DFT results

According to r2SCAN, LaSc2 [P-3m1, trigonal] has a DOS at E_F of 0.95 per eV per atom.

According to r2SCAN, Ti2AuSn [P4/mmm, tetragonal] has a DOS at E_F of 0.33 per eV per atom.

At the r2SCAN level, Mg8In2Bi [C2/m] shows a DOS at E_F of 0.42 per eV per atom.

At the r2SCAN level, YZrIr [Pnma] shows a DOS at E_F of 0.85 per eV per atom.

According to r2SCAN, Ca3Pd2Zn4 [C2/m] has a DOS at E_F of 0.57 per eV per atom.

At the r2SCAN level, La2Pd3CuZn4 [P-4m2, tetragonal] shows a DOS at E_F of 0.54 per eV per atom.

At the r2SCAN level, NbVWMo3 [P21/m] shows a DOS at E_F of 0.50 per eV per atom.

According to r2SCAN, CuTi4S8 [F-43m, cubic] has a DOS at E_F of 0.44 per eV per atom.